Simulation summary

formula	system	method	a [angstrom]	average nearest-neighbour interatomic distance [angstrom]	thickness excluding van der Waals radii [angstrom]
PbF3	(001) surface slab, approximately 9 Å thick	GGA-PBEsol	6.347	2.105	8.406